First-principles data

We ran r²SCAN on a (110)-oriented Fe3Al5 surface in No. 123 (8.3 Å slab) (remark: doubtful) and found that its γ_surf is 1.70 J/m2.

When a (010)-oriented MgCd2S3 surface in No. 36 (3.5 Å slab) is calculated with optPBE-vdW (remark: doubtful: it includes the strain energy of another functional's geometry), the γ_surf is 0.44 J/m2.

We ran PBEsol on a (010)-oriented Sn5HgSe6 surface in No. 12 (18.8 Å slab) and found that its γ_surf is 0.39 J/m2.

When the (110) surface of MnAgAl2 in P4/mmm (7.9 Å film) is calculated with LDA (remark: doubtful: it includes the strain energy of another functional's geometry), the γ_surf is 1.93 J/m2.

When a (110)-oriented Hf3MnIr2 surface in No. 123 (4.6 Å slab) is calculated with HSE06 (remark: doubtful: it includes the strain energy of another functional's geometry), the γ_surf is 1.50 J/m2.

When a (100)-oriented TaMo surface in No. 129 (4.8 Å slab) is calculated with r²SCAN, the γ_surf is 3.43 J/m2.

When a (10-10)-oriented HfPd3Al2 surface in No. 164 (11.5 Å slab) is calculated with N12 (remark: doubtful: it includes the strain energy of another functional's geometry), the γ_surf is 1.84 J/m2.

When a (010)-oriented TiW2NbO8 surface in No. 65 (10.3 Å slab) is calculated with HSE06 (remark: doubtful: it includes the strain energy of another functional's geometry), the γ_surf is 1.18 J/m2.